- aqueous-phase scission of the silicon–oxygen bond in Si(OH)F2-OSiH3 (a molecular model for SiO2) by H3PO4, no additional explicit H2O molecules, 1 mol/L etchant, associative route: ωB97M-V/C-PCM//B3LYP-D4 (remark: this method missed its lab check) largest free energy barrier at 25 °C measured from the reactants or any preceding minimum 53.1 kJ/mol, log10 of the pseudo-first-order Eyring rate constant per bond in s⁻¹ at 25 °C and 1 mol/L etchant 3.5
- amorphous In-Ga-Zn oxide (In:Ga:Zn = 2:3:1), O atom (bonded to 2 In, 1 Ga and 1 Zn; 3.45 Å from the defect) at an O vacancy holding one H (charge +1; as H on metal; the missing O was bonded to 2 In and 2 Ga; nearest metals In at 2.1 Å, Ga at 2.2 Å, Ga at 2.4 Å, In at 2.5 Å and Zn at 2.9 Å): r²SCAN (remark: not checked against measurements; a learned potential made the glass; without the cell's charged background, about 0.2 eV higher per unit of positive charge; with the core hole its sign may differ) initial-state O 1s core-level binding energy shift relative to the O average in the defect-free film -0.21 eV, initial-state O 1s core-level shift (CLS) from the same atom's binding energy in the pristine structure -0.04 eV
- amorphous phase of In-Ga-Zn-O with 3:2:1 cation stoichiometry, Zn atom (bonded to 4 O and 1 H; to 4 O without the defect; 2.08 Å from the defect) at interstitial H (charge -1; as H on metal; nearest metals In at 1.8 Å, Zn at 2.1 Å, Ga at 2.7 Å, Zn at 3.1 Å and Ga at 3.5 Å): r²SCAN (remark: such values missed their lab check; a learned potential made the glass; usually not the lowest form at this charge) ⁶⁷Zn quadrupolar coupling constant C_Q 23.5 MHz, EFG asymmetry parameter η 0.52
- amorphous phase of In-Ga-Zn-O with 1:3:2 cation stoichiometry, O atom (bonded to 1 In and 2 Ga; 3.75 Å from the defect) at an O vacancy (charge +2; the missing O was bonded to 1 In and 2 Ga; nearest metals In at 2.2 Å, Ga at 2.4 Å, Ga at 2.8 Å, Ga at 2.9 Å and Zn at 3.0 Å): HSE06 on r2SCAN geometries (remark: such values missed their lab check; a learned potential made the glass) ¹⁷O quadrupole coupling C_Q (eQV_zz/h) 5.52 MHz
- clean GaP(110) slab, reaction As(CH3)3(g) → As(CH3)2* + CH3* (dissociative adsorption; As(CH3)2 goes to the P atom and CH3 to the Ga atom) at two bonded surface atoms (bare Ga and bare P), periodic cell with a 1.25 nm² cross section: r2SCAN+rVV10 ΔE_ZPE for the forward barrier from the adsorbed state -0.09 eV, zero-point correction to ETS − E(separated reactants) -0.04 eV, ZPE contribution to the adsorption energy of the intact reactant 0.05 eV, zero-point energy correction to ΔE_rxn (separated reactants → product) 0.01 eV
- tetragonal HfSiO4 [I4_1/amd], oxygen-site selenium (SeO): DD-RSH-CAM (remark: an unsure finite-size correction) (6+/4+) defect level above the top of the valence band 2.43 eV, (6+/4+) defect level below the bottom of the conduction band 6.46 eV
- C2H4 adsorbed on Al-terminated NiAl(100): rev-vdW-DF2 (remark: this method missed its lab check on binding energies) ΔG_ads (harmonic approximation, 200 °C, 10 Pa) -0.61 eV, ΔG_ads (harmonic approximation, 300 °C, 10 Pa) -0.37 eV, ΔG_ads (harmonic approximation, 400 °C, 10 Pa) -0.13 eV
- bare (0001)-oriented slab of hexagonal La2O3, O atom (bonded to C, and to La of the surface; accepting an H bond from O) of intact adsorbed hexafluoroacetylacetone (enol), 0.83 nm⁻² coverage: r2SCAN on r2SCAN+rVV10 geometries ground-state q_Bader(O) -1.25 e
- cubic intermetallic PdAl [P2_13], carbon–vacancy defect pair (C_{i}–V_{Al}): LAK + defect scattering theory (remark: not checked against measurements) Δρ0/c in the dilute limit 33.8 μΩ cm per at.%
- amorphous phase of In-Ga-Zn-O with 10:1:1 cation stoichiometry, O atom (bonded to 4 In; 3.24 Å from the defect) at an O vacancy holding two H (charge 0; as two H on metals; the missing O was bonded to 3 In and 1 Ga; nearest metals Ga at 1.8 Å, In at 2.3 Å, In at 2.4 Å, In at 2.5 Å and In at 3.6 Å): r²SCAN (remark: such values missed their lab check; a learned potential made the glass; includes a lasting rearrangement of the glass; the sign means little, as η is near 1) ¹⁷O quadrupole coupling C_Q (eQV_zz/h) -2.67 MHz, EFG asymmetry parameter η 0.94
- monoclinic HfO2 [P21/c], C on O's site next to Mg on Hf's site, charge -1, spin 1/2, on the O site with 3 Hf at a mean 2.08 Å, about C1 symmetry, nucleus: C with 1 O at 1.39 Å, 2 Hf at 2.21 to 2.47 Å and 1 Mg at 2.34 Å, part of the defect and with the most spin: r2SCAN on HSE06 geometries (remark: this charge is never the stable one; in a test radical the isotropic part was over 25% off the all-electron value) isotropic ¹³C hyperfine coupling constant 124 MHz, anisotropic ¹³C HFC A_aniso (A∥ = A_iso + 2A_aniso) 61.9 MHz
- amorphous In-Ga oxide (In:Ga = 1:1), metal atom (of those within 4 Å) whose 1s level changes most at interstitial H (charge +1): HSE06 on r2SCAN geometries (remark: such values missed their lab check; a learned potential made the glass; some sites include a lasting rearrangement of the glass) magnitude of the ⁷¹Ga quadrupole coupling constant C_Q, averaged over 13 sites where the metal is Ga 17.9 MHz, ⁷¹Ga nuclear quadrupole coupling constant C_Q (smallest absolute value, 13 sites with Ga in that position) 7.3 MHz, maximum magnitude of C_Q(⁷¹Ga) over 13 such Ga sites 30.9 MHz, std. dev. (1σ) of abs(C_Q) for ⁷¹Ga over 13 sites where the atom is Ga 6.5 MHz, mean magnitude of the ⁷¹Ga quadrupole coupling constant C_Q over the 8 sites bonded to 4 O 17.8 MHz, mean magnitude of the ⁷¹Ga quadrupole coupling constant C_Q over the 5 sites bonded to 5 O 18.0 MHz